Computed values

| Compound | Symmetry | Case | Method | Remark | Shortest Zn–P bond length, q = 0 [Å] | off-center displacement of Zn (charge state 0) [Å] |
|---|---|---|---|---|---|---|
| ordered Ga$_{0.25}$Al$_{0.75}$P | No. 215 | aluminum-site zinc (Zn$_\text{Al}$), chemically ordered alloy | DFT (r2SCAN) | this charge state isn't settled | 2.33 | 0.14 |